First-principles data

Q: What does MACE-MPA-0 (machine-learned potential) give for NiCuZn2 in P4/mmm?
A: The E_form is -0.17 eV/atom.

Q: What does r2SCAN+D3(BJ) give for zinc blende cadmium sulfide in F-43m?
A: The longitudinal wave velocity of the polycrystalline aggregate is 4.239 km/s, the transverse acoustic velocity vT in polycrystalline form is 1.869 km/s and the Debye temperature (elastic) is 215.0 K.
As measured, CdS (P63mc) has a longitudinal speed of sound of 4.25 km/s (single crystal, low temperature, resonant Brillouin scattering) and a Debye temperature of 215 K (from elastic constants, low-temperature limit, T = 0). As measured, CdS (hexagonal, class 6mm, P63mc) has a transverse speed of sound of 1800 m/s (piezoelectrically stiffened shear mode v4D).

Task: estimate the PET-OMat-S (machine-learned potential) result for TiNb3Ru6Al2 in P-3m1.
Answer: V/N 15.1 Å³/atom

Task: estimate the SevenNet-0 (machine-learned potential) result for Ta3WMo2 in Amm2.
Answer: shear modulus (VRH average) 34.67 GPa, Hill Young's modulus EH 99.04 GPa, highest Γ-point phonon frequency of the simulation cell 176.1 cm-1, formation energy referenced to the Fmmm phases of W2Mo and Ta2Mo -76.89 meV atom⁻¹, νH 0.428 and longitudinal wave velocity of the polycrystalline aggregate 4.304 km/s

Task: estimate the LDA result for Cd substituting for Ag (site 2 of 2) in Ag3Cu3N2 in P-4m2 (1 in 12) (remark: doubtful).
Answer: total spin moment ms of the cell 0.000 Bohr magnetons and highest spin moment of any atom 0.000 Bohr magnetons

Task: estimate the LDA result for Zn substituting for Al in fluorite-type Al2Cu in Fm-3m (1 in 16).
Answer: mean density of states in a window of roughly ±0.4 eV centred on EF 0.279 states/eV per atom

Q: What does PBE give for the (001) delta-hafnium nitride surface (film 6.8 angstroms in thickness)?
A: The surface energy per unit area is 1.45 J/m^2.

Q: What does PBE give for KRb3Ni2O4 in Amm2?
A: The V/N is 23.0 Å³/atom.

Task: estimate the PBEsol result for the (010) Mg2Zn2STe3 surface in Cm (film 10.6 angstroms in thickness).
Answer: E_vac − E_CBM 3.48 eV

Task: estimate the r2SCAN result for Zn substituting for Li in LiCaP in P31m (1 in 9).
Answer: lattice parameter along the a axis 6.978 Å, unit-cell edge length c 4.137 Å, average of the 12 shortest interatomic distances from the doping site 2.992 Å and ΔV/V (per-atom volumes) -0.219 %

Task: estimate the PBE0@PBE result for a sheet of Bi3SbTe6.
Answer: calculated maximum bandgap in the neighbourhood of the Fermi energy 1.889 eV and calculated E_LUMO − E_HOMO 1.889 eV

Task: estimate the MACE-MPA-0 (machine-learned potential) result for Be3LaYAs4 in P-6m2.
Answer: shear modulus (VRH average) 32.76 GPa, Hill Young's modulus EH 83.04 GPa, elastic tensor component C11 113.6 GPa, elastic tensor component C12 38.41 GPa, elastic tensor component C13 28.27 GPa and elastic tensor component C33 119.0 GPa

Q: What does SCAN give for CoNi4Al5 in Cmmm?
A: The net magnetization is 0.09 Bohr magnetons per atom.

Q: What does PBEsol give for the (010) surface plane of HfSiO4 (hafnium silicate) in Cmmm (film 6.5 angstroms in thickness)?
A: The E_vac − E_CBM is 5.31 eV.

Task: estimate the PBEsol result for the (010) surface of MgSc2GeO6 in P21/c (10.6 Å film).
Answer: E_vac − E_CBM 3.30 eV

Task: estimate the PBEsol result for nitrogen incorporated on the oxygen sublattice (N_O) (site 2 of 2) in LiO (lithium peroxide) in P-62m (substitution level 1/18).
Answer: substitution energy E_sub 3.31 eV